[r2SCAN] Mn substituting for Al at the Σ3 (111)[1-10] symmetric tilt grain boundary in RhAl with the CsCl structure, one segregated atom for every 0.61 nm² of boundary (remark: not checked against measurements): minimum segregation energy over all sites, relative to a substitutional site in bulk RhAl (negative if bound) = 0.03 eV